Simulation summary

Calculations on the Σ13 (31-40)[0001] symmetric tilt grain boundary in hcp Ti with DFT-r2SCAN (remark: r2SCAN puts another bulk phase lower; a lower structure may exist; the boundary is a wide layer; the boundary was relaxed in a higher electronic state) yield a largest interstitial site radius, taken to the nearest atomic centre rather than the atom's surface of 2.04 Å.

With DFT-r2SCAN, we obtain for fcc Rh [111]-tilt asymmetric GB (5̄ 9 4̄)/(1̄8 7 11) (56.4°) (remark: may depend on the cell's size) a largest-hole radius (distance to nearest atomic nucleus) of 2.21 Å.

Calculations on the symmetric Σ13 (431) [1̄11] tilt boundary in BCC niobium with DFT-r2SCAN (remark: may depend on the cell's size) yield a largest interstitial site radius, taken to the nearest atomic centre rather than the atom's surface of 2.06 Å.

Calculations on the Σ59 (7-13)[11-2] symmetric tilt grain boundary in fluorite CoSi2 with DFT-r2SCAN (remark: may include another fault beside the boundary; a lower structure may exist) yield a largest interstitial site radius, taken to the nearest atomic centre rather than the atom's surface of 2.30 Å.

With DFT-r2SCAN, we obtain for the asymmetric 61.9° grain boundary (1 -5 5)/(-7 -1 1) (Σ17) in fcc Ag a largest-hole radius (distance to nearest atomic nucleus) of 2.40 Å.

Calculations on the (1̄11) TB in monoclinic ZrO₂ with DFT-r2SCAN (remark: may depend on the cell's size) yield a largest interstitial site radius, taken to the nearest atomic centre rather than the atom's surface of 2.10 Å.

Calculations on the (1 1 -2 10)[1-100] symmetric tilt grain boundary in hcp Ru with DFT-r2SCAN yield a largest interstitial site radius, taken to the nearest atomic centre rather than the atom's surface of 2.21 Å.

Calculations on the (1 1 10)[11̄0] symmetrical tilt grain boundary in C11b WSi₂ with DFT-r2SCAN yield a largest interstitial site radius, taken to the nearest atomic centre rather than the atom's surface of 2.09 Å.